At the r2SCAN with HSE06 band edges level, a missing oxygen atom (VO) in pre-perovskite PTO (I4/m) (site multiplicity 8, Wyckoff letter h, frac. coords 0.26 0.55 0) shows a PL band width W(300 K) for hole capture by the +1 state of 0.55 eV. At the HSE06 level, a vanadium dopant on a titanium site in Ruddlesden–Popper Sr3Ti2O7 (I4/mmm) shows a PL band width W(300 K) for hole capture by the 0 state of 0.71 eV. According to r2SCAN with HSE06 band edges, a scandium dopant on a magnesium site (ScMg) in parascandolaite (potassium magnesium fluoride) has a PL band width W(300 K) for hole capture by the 0 state of 0.82 eV. At the r2SCAN with HSE06 band edges level, F on O's site in Ba5V3O12F (P63/m) (site 12i at 0.09 0.35 0.58) (remark: further charges may be stable) shows a PL band width W(300 K) for hole capture by the 0 state of 0.75 eV.